At the r²SCAN level, orthorhombic LaFe₃O₆ (space group #45) shows a stabilisation energy of non-collinear magnetic order with respect to the lowest-energy collinear order of 4.6 meV per magnetic atom, a noncollinear stabilization energy with the crystal structure held fixed of 4.6 meV per magnetic atom, an energy lowering from the most stable planar or collinear to a non-coplanar spin structure of 0.4 meV per magnetic atom, a stabilisation energy of the lowest-energy order found (collinear or non-collinear) with respect to the candidate's own magnetic order of 4.6 meV per magnetic atom, a relative spin angle θ for the closest neighbors that are not collinear of 165 degrees and a net magnetic moment per magnetic atom with unconstrained spin directions of 0.18 μ_B. According to r²SCAN, tetragonal Mn₃RhH (space group #115) has a stabilisation energy of non-collinear magnetic order with respect to the lowest-energy collinear order of 66.0 meV per magnetic atom, a noncollinear stabilization energy with the crystal structure held fixed of 78.3 meV per magnetic atom, an energy lowering from the most stable planar or collinear to a non-coplanar spin structure of 0.0 meV per magnetic atom, a stabilisation energy of the lowest-energy order found (collinear or non-collinear) with respect to the candidate's own magnetic order of 66.0 meV per magnetic atom, a relative spin angle θ for the closest neighbors that are not collinear of 120 degrees and a net magnetic moment per magnetic atom with unconstrained spin directions of 0.00 μ_B. At the r²SCAN level, hexagonal Mn₃Sn shows a stabilisation energy of non-collinear magnetic order with respect to the lowest-energy collinear order of 74.3 meV per magnetic atom, a noncollinear stabilization energy with the crystal structure held fixed of 73.0 meV per magnetic atom, an energy lowering from the most stable planar or collinear to a non-coplanar spin structure of 0.0 meV per magnetic atom, a stabilisation energy of the lowest-energy order found (collinear or non-collinear) with respect to the candidate's own magnetic order of 84.8 meV per magnetic atom and an EFM − E_min (minimum over collinear and non-collinear orders) of 122 meV per magnetic atom. At the r²SCAN level, cubic Mn₂CuAl (space group #225) shows a stabilisation energy of non-collinear magnetic order with respect to the lowest-energy collinear order of 74.8 meV per magnetic atom, a noncollinear stabilization energy with the crystal structure held fixed of 68.8 meV per magnetic atom, an energy lowering from the most stable planar or collinear to a non-coplanar spin structure of 0.0 meV per magnetic atom, a stabilisation energy of the lowest-energy order found (collinear or non-collinear) with respect to the candidate's own magnetic order of 74.8 meV per magnetic atom, a relative spin angle θ for the closest neighbors that are not collinear of 99 degrees and a net magnetic moment per magnetic atom with unconstrained spin directions of 2.36 μ_B. At the r²SCAN+U level, V3MoO6 (space group Ia-3) shows a stabilisation energy of non-collinear magnetic order with respect to the lowest-energy collinear order of 0.5 meV per magnetic atom, a noncollinear stabilization energy with the crystal structure held fixed of 1.6 meV per magnetic atom, an energy lowering from the most stable planar or collinear to a non-coplanar spin structure of 0.0 meV per magnetic atom, a stabilisation energy of the lowest-energy order found (collinear or non-collinear) with respect to the candidate's own magnetic order of 1.7 meV per magnetic atom, a relative spin angle θ for the closest neighbors that are not collinear of 143 degrees and a net magnetic moment per magnetic atom with unconstrained spin directions of 0.00 μ_B.